Computed values

Formula & System & Theory & Remark & C_Q (e²qQ/h) of ¹⁷O [MHz] \\
\hline
amorphous In-Ga-Zn oxide (In:Ga:Zn = 4:2:3) & O atom (bonded to 1 In and 2 Ga; 3.24 Å from the defect) at interstitial H (charge -1; as H on metal; nearest metals Zn at 1.8 Å, In at 1.9 Å, Zn at 3.0 Å, Zn at 3.1 Å and In at 3.2 Å) & LAK on r2SCAN geometries & such values missed their lab check; a learned potential made the glass; usually not the lowest form at this charge & 4.70 \\